First-principles data

Crystal, Symmetry, Method, Result
Li7TaO6, #146, DFT-r2SCAN, average Bader volume of Li 2.9 Å^3; average Bader volume of Ta 9.0 Å^3; average Bader volume of O 16.4 Å^3
Sc4CoIr2, #166, DFT-r2SCAN, average Bader volume of Sc 11.3 Å^3; average Bader volume of Co 17.3 Å^3; average Bader volume of Ir 33.0 Å^3
CdNpF6, #225, r²SCAN+U, average Bader volume of Cd 14.5 Å^3; average Bader volume of Np 17.0 Å^3; average Bader volume of F 17.6 Å^3
InSnO2, #166, DFT-r2SCAN, average Bader volume of In 11.8 Å^3; average Bader volume of Sn 24.0 Å^3; average Bader volume of O 13.7 Å^3
Zr3IrPdAuZn3, #174, DFT-r2SCAN, average Bader volume of Zr 14.1 Å^3; average Bader volume of Ir 24.4 Å^3; average Bader volume of Pd 22.6 Å^3; average Bader volume of Au 23.2 Å^3; average Bader volume of Zn 15.0 Å^3
CaMnO(AsO4), #19, r²SCAN+U, average Bader volume of Ca 12.3 Å^3; average Bader volume of Mn 7.9 Å^3; average Bader volume of As 7.5 Å^3; average Bader volume of O 14.4 Å^3
PaPt6In, P4/mmm, DFT-r2SCAN, average Bader volume of Pa 16.1 Å^3; average Bader volume of Pt 17.8 Å^3; average Bader volume of In 13.7 Å^3
Ca2SnTe4, Pnma, r²SCAN+rVV10, average Bader volume of Ca 15.0 Å^3; average Bader volume of Sn 25.8 Å^3; average Bader volume of Te 51.0 Å^3